Computed values

1. CoGe₄Ni₂Pt (Pm): r²SCAN calculated density 9.855 g/cm^3, mean nearest-neighbor separation 2.351 Å, lattice constant a 5.355 Å, b-axis lattice constant 3.500 Å, c 5.951 Å, cell angle beta (conventional cell) 90.30 deg
2. Al₂SnTe (I4̄2d): PBEsol directional harmonic mean hole mass ⟨1/mh*⟩⁻¹ 0.178 m_e, shear modulus (VRH average) 23.14 GPa, polycrystalline Young's modulus (Hill) 59.33 GPa, C11 65.77 GPa, C12 36.38 GPa, C13 34.19 GPa
3. SrCuO4 (P-1): LDA+U calculated energy band gap 1.03 eV
4. Ba₃Ga₂Zn₄ (C2/m), gallium-site germanium, 25% Ge: LDA+SOC DOS within ~0.4 eV of EF 0.816 states/eV per atom
5. BaCa2Br6 (P-31m), (11-20) surface, 7.4 Å film: vdW-DF2 (remark: doubtful: it includes the strain energy of another functional's geometry) surface energy 0.30 J/m^2
6. S₂SnSr (110) surface (P2₁/m), 8.8 Å film: LDA (remark: doubtful: it includes the strain energy of another functional's geometry) surface energy 0.38 J/m^2
7. Co₇Ge₆Ti₄ (Im3̄m), titanium-site gallium, 1 in 8: HSE06 ΔE_sub 1.68 eV
8. BiGaGe₃Te₆ (Cm), neutral copper interstitial, 33-atom cell, from the pure elements: LDA formation enthalpy 0.50 eV
9. HfNiSc (001) surface (Pnma), 15.3 Å film: HSE06 DOS within ~0.2 eV of EF 0.559 states/eV per atom
10. Ag₃Au₈Ga₂ (Cmmm), neutral silver vacancy defect (12-fold site), 26-atom cell: PBEsol DOS within ~0.4 eV of EF 0.305 states/eV per atom
11. Bi₂CaS₄, neutral bismuth vacancy defect in a sheet, 28-atom cell: PBEsol calculated E_LUMO − E_HOMO 0.383 eV
12. TiTe (Pnma), (110) surface, 9.7 Å film: PET-MAD-S 1.6 (machine-learned potential) surface energy 1.02 J/m^2